DFT results

[BSE on r2SCAN] Cs2NaTbCl6 [Fm-3m]: Cl K-edge linear dichroism = 0.00 Mb, BSE depth of the lowest-energy Cl K-edge XAS peak below the CBM = 2.3 eV
[AMSET without the carriers' screening of phonons (r2SCAN's bands fitted to HSE06's, with spin-orbit coupling)] spinel AgIn₅S₈: polar optical phonon (POP) fraction of intrinsic hole scattering at 900 K = 89 %, p-type power factor anisotropy at 900 K (AMSET, best-axis peak over worst-axis value at the same doping) = 1.0, doping-optimised p-type AMSET power factor along the most favourable axis at 900 K = 9.7 μW/(cm K²), hole conductivity σ_p from AMSET (10¹⁹ holes/cm³, 900 K) = 2 S/cm, AMSET carrier mobility at a p-type doping level of 10¹⁹ cm⁻³ and T = 900 K = 1 cm²/Vs
[Boltzmann equation in PET-MAD, on a structure that the potential relaxed and DFT didn't] hexagonal Ca₂Sn₃O₈ [P6₃mc, No. 186], temperature: 300: relative coherence contribution to the lattice thermal conductivity at room temperature (BTE, machine-learned potential) = 7.20 %, fraction of the scattering of heat-carrying phonons arising from four-phonon (4ph) processes at room temperature in a Boltzmann transport calculation with a machine learning interatomic potential (MLIP) = 3.1 %, cutoff MFP giving half of the total lattice thermal conductivity at room temperature by the BTE with a machine-learned force field = 39.8 nm, lattice contribution to the a-axis thermal conductivity at room temperature (MLFF + BTE) = 7.04 W m-1 K-1, κ_ph,b (300 K, MLIP + BTE) = 7.04 W m-1 K-1, lattice thermal conductivity κ_L in the c direction at room temperature from the phonon BTE with a machine learning interatomic potential = 3.28 W m-1 K-1
[r2SCAN+rVV10] cubic Li₃VSe₄ [P4̄3m, No. 215]: G-modulus = 5 GPa, Young's modulus = 12 GPa
[r2SCAN] (332) tetragonal Fe₈Co surface [I4/mmm, No. 139]: work function φ = 4.12 eV
[Boltzmann equation in r2SCAN+rVV10] MgCdTe2 [P-4m2]: off-diagonal share of the lattice thermal conductivity at room temperature from r2SCAN Boltzmann transport = 0.90 %, ratio of maximum to minimum directional lattice thermal conductivity at room temperature from the Boltzmann transport equation with the r2SCAN functional = 1.14, κ_lat along the lowest-conductivity axis (T = 300 K, r2SCAN+rVV10) = 4.85 W m-1 K-1, average phonon linewidth-to-frequency ratio at room temperature from the Boltzmann transport equation with r2SCAN = 1.33 %, directionally averaged lattice thermal conductivity κ_L at room temperature from the r2SCAN phonon BTE = 5.29 W m-1 K-1
[HSE06] monoclinic Mg₃SeS₂ [Cc, No. 9]: calculated lowest direct bandgap = 4.10 eV
[r2SCAN+rVV10] tetragonal ordered In₀.₅Ga₀.₅Bi [I4̄2d, No. 122]: density = 7.23 g/cm3, energy above the lowest-energy combination of other phases = 6 meV/atom, cohesive energy of the solid = 2.69 eV/atom, DOS(E_F) = 0.04 per eV per atom
[HSE06, on the structure from r2SCAN+U, of the electrons alone, at long wavelengths] LuV2O6 [P-1]: birefringence magnitude = 0.218, optical index n = 2.209
[r2SCAN] Mg2HgSe3 [Cmc21], (110) surface: ionization energy = 6.34 eV
[PBEsol] La8PdAu4 [R-3m]: enthalpy of formation = -0.41 eV/atom
[r2SCAN] alpha-strontium metasilicate [C2/c, No. 15]: highest principal lattice thermal conductivity (LTC) at room temperature from an r2SCAN phonon BTE calculation = 3.69 W m-1 K-1